Computed values

compound, symmetry, case, method, remark, lowest plasmon energy (best-conducting or mean polarization) [eV]
Lu₂SnC MAX phase, -, -, "r2SCAN, for the best-conducting or the mean polarisation", above a zero of ε1 at 1.06 eV that is too damped to count, 15.43
TlBi, "Pm3̄m, #221", -, "r2SCAN, for the best-conducting or the mean polarisation", above a zero of ε1 at 3.06 eV that is too damped to count, 10.22
YRhH₃, "Cmcm, #63", "wavelength: 633, thickness: 10", "r2SCAN, for the best-conducting or the mean polarisation", above a zero of ε1 at 2.57 eV that is too damped to count, 10.80
Y₂AlSi₂, "Immm, #71", "wavelength: 300, thickness: 10", "PBE, for the best-conducting or the mean polarisation", -, 14.62
Pd₂Al, "Pnma, #62", -, "r2SCAN, for the best-conducting or the mean polarisation", above a zero of ε1 at 4.17 eV that is too damped to count, 15.79
BaMg₂RhH₈, "Pmmm, #47", "wavelength: 633, thickness: 10", "r2SCAN, for the best-conducting or the mean polarisation", -, 2.11
Hg₉Se, "R3̄m, #166", -, "r2SCAN+rVV10, for the best-conducting or the mean polarisation", -, 7.42
CaSiB, "P6̄m2, #187", -, "r2SCAN, for the best-conducting or the mean polarisation", above a zero of ε1 at 1.47 eV that is too damped to count, 15.75
Zr₅Al₃, "P6₃/mcm, #193", -, "r2SCAN, for the best-conducting or the mean polarisation", above a zero of ε1 at 1.13 eV that is too damped to count, 16.28
LiMgPt2Sb2, P-4m2, "wavelength: 633, thickness: 10", "PBEsol, for the best-conducting or the mean polarisation", -, 15.34
KCu₄S₃, "P4/mmm, #123", "wavelength: 2480, thickness: 10", "r2SCAN, for the best-conducting or the mean polarisation", -, 1.05
CaHf2N3, P63/mmc, "wavelength: 633, thickness: 10", "PBEsol, for the best-conducting or the mean polarisation", -, 1.81